DFT results

As measured, CaZrO3 (perovskite type, Pnma) has a density of 4.621 g/cm³ (X-ray cell volume). When CaZrO3 (calcium zirconate) in Cmcm is calculated with r²SCAN, the density is 4.55 g/cm³.

We ran r²SCAN+rVV10 on Y6Te3SeS2 in C2/m and found that its elastic constant (C46) is 27.8 GPa.